First-principles data

Q: What does r2SCAN+D3(BJ) give for NbV3O10 [Pm] (remark: doubtful: the cell and its end members may not have kept one structure)?
A: The ΔH_mix relative to V₂O₅ (Pmmn) and Nb₂O₅ (Pmmn) is 16.84 meV per atom.

Q: What does r2SCAN+D3(BJ) give for NbVO₅ [Pmn2₁, No. 31] (remark: doubtful: the cell and its end members may not have kept one structure)?
A: The ΔH_mix relative to V₂O₅ (Pmmn) and Nb₂O₅ (Pmmn) is 22.30 meV per atom.